Computed values

reaction P2* → 2 P* on Si-terminated MnP-type RhSi(011) (axes b < a < c) | rev-vdW-DF2 | P-P distance in the transition state (breaking bond): 2.71 Å | magnitude of the transition state's imaginary frequency (rigid slab): 32 cm-1 | net Bader charge on the adsorbate in the transition state: -0.68 e | zero-point correction to the forward barrier: -0.02 eV